DFT results

PBE+D3(BJ) run on VSnS4 in P3m1, no. 156 finished: volume = 19.9 Å³ per atom
DFT-PBEsol run on KAgBr2 in P-3m1, -1.5% biaxial strain in the (0001) plane finished: lattice constant a = 4.172 Å, lattice constant c = 7.329 Å, density = 4.611 g/cm³, mean distance to the nearest neighbour = 2.946 Å, shortest distance from K to its first shell of neighbours = 3.215 Å, longest distance from K to its first shell of neighbours = 3.665 Å